Computed values

formula, space group, case, theory, remark, result
wurtzite aluminum nitride, -, "complex formed by an interstitial hydrogen atom and lithium on the aluminum site, charge 0, Cs but nearly C3v symmetry, atom: the defect's H, with 1 N and 1 Li as neighbours", r2SCAN, -, "on-site IFC along the stiffest principal axis (rest of the lattice fixed) 43.6 eV/Å²; on-site IFC (intermediate axis, other atoms fixed) 2.02 eV/Å²; on-site force constant along the softest direction (all other atoms fixed) 1.59 eV/Å²; E_ZP(H) − E_ZP(D) in the harmonic approximation 85 meV"
alpha-quartz SiO2, P3221, "B on Si's site next to P on Si's site, charge +1, C1 symmetry, atom: the defect's P, with 4 O as neighbours", r2SCAN, -, "on-site IFC along the stiffest principal axis (rest of the lattice fixed) 71.8 eV/Å²; on-site IFC (intermediate axis, other atoms fixed) 64.5 eV/Å²; on-site force constant along the softest direction (all other atoms fixed) 59.0 eV/Å²"
4H-silicon carbide, -, "complex formed by interstitial carbon and scandium on the silicon site, 4H polytype, charge +1, Cs symmetry, atom: the defect's C, with 1 C, 1 Si and 1 Sc as neighbours", r2SCAN, -, "on-site IFC along the stiffest principal axis (rest of the lattice fixed) 72.3 eV/Å²; on-site IFC (intermediate axis, other atoms fixed) 15.7 eV/Å²; on-site force constant along the softest direction (all other atoms fixed) 6.11 eV/Å²"
monoclinic hafnia, P21/c, "complex formed by silicon on the hafnium site and calcium on the hafnium site, charge -2, C1 symmetry, atom: the defect's Si, with 4 O as neighbours", r2SCAN, the structure may be metastable in r2SCAN, "on-site IFC along the stiffest principal axis (rest of the lattice fixed) 41.8 eV/Å²; on-site IFC (intermediate axis, other atoms fixed) 37.3 eV/Å²; on-site force constant along the softest direction (all other atoms fixed) 30.6 eV/Å²"
alpha-germanium, -, "complex formed by an interstitial oxygen atom and an interstitial hydrogen atom, at the measured lattice, charge +1, C2 symmetry, atom: the defect's O, with 1 H and 2 Ge as neighbours", r2SCAN, -, "on-site IFC along the stiffest principal axis (rest of the lattice fixed) 48.9 eV/Å²; on-site IFC (intermediate axis, other atoms fixed) 25.9 eV/Å²; on-site force constant along the softest direction (all other atoms fixed) 0.73 eV/Å²"
wurtzite gallium nitride, P63mc, "complex formed by an interstitial hydrogen atom and lithium on the gallium site, charge -1, C3v symmetry, atom: the defect's H, with 1 N and 1 Li as neighbours", r2SCAN, -, "on-site IFC along the stiffest principal axis (rest of the lattice fixed) 44.3 eV/Å²; on-site IFC (intermediate axis, other atoms fixed) 2.12 eV/Å²; on-site force constant along the softest direction (all other atoms fixed) 2.10 eV/Å²; E_ZP(H) − E_ZP(D) in the harmonic approximation 87 meV"
sapphire (aluminum oxide), -, "complex formed by nitrogen on the oxygen site and carbon on the oxygen site, charge -1, C1 symmetry, atom: the defect's C, with 1 N and 4 Al as neighbours", r2SCAN, -, "on-site IFC along the stiffest principal axis (rest of the lattice fixed) 36.7 eV/Å²; on-site IFC (intermediate axis, other atoms fixed) 25.5 eV/Å²; on-site force constant along the softest direction (all other atoms fixed) 10.2 eV/Å²"
monoclinic zirconium dioxide, -, "complex formed by an interstitial hydrogen atom and carbon on the oxygen site, charge +3, at a 3-fold site of O, C1 symmetry, atom: the defect's C, with 1 H, 2 O and 3 Zr as neighbours", r2SCAN, -, "on-site IFC along the stiffest principal axis (rest of the lattice fixed) 50.5 eV/Å²; on-site IFC (intermediate axis, other atoms fixed) 29.9 eV/Å²; on-site force constant along the softest direction (all other atoms fixed) 20.0 eV/Å²"
diamond cubic Si, Fd-3m, "Ga on Si's site next to interstitial F, charge 0, C1 symmetry, atom: the defect's F, with 1 Si and 1 Ga as neighbours", r2SCAN, -, "on-site IFC along the stiffest principal axis (rest of the lattice fixed) 28.6 eV/Å²; on-site IFC (intermediate axis, other atoms fixed) 1.50 eV/Å²; on-site force constant along the softest direction (all other atoms fixed) 0.70 eV/Å²"
beta-silicon nitride, P63/m, "interstitial oxygen atom, charge +1, C1 symmetry, atom: the defect's O, with 1 N and 1 Si as neighbours", r2SCAN, -, "on-site IFC along the stiffest principal axis (rest of the lattice fixed) 63.1 eV/Å²; on-site IFC (intermediate axis, other atoms fixed) 13.3 eV/Å²; on-site force constant along the softest direction (all other atoms fixed) 5.93 eV/Å²"
IGZO, P2/m, "complex formed by interstitial oxygen and tungsten on the indium site, Ga and Zn ordered in rows, charge +3, C1 symmetry, atom: the defect's O, with 1 O and 1 W as neighbours", r2SCAN, further local modes may be missing, "on-site IFC along the stiffest principal axis (rest of the lattice fixed) 35.1 eV/Å²; on-site IFC (intermediate axis, other atoms fixed) 17.5 eV/Å²; on-site force constant along the softest direction (all other atoms fixed) 2.78 eV/Å²"